Calculated properties

Calculations on the (100) face of tetragonal intermetallic Hf2Ir (space group I4/mmm, tetragonal) (film thickness 4.9 Å) with SG4 yield a density of states within about 0.2 eV of the Fermi level of 1.146 states/eV per atom.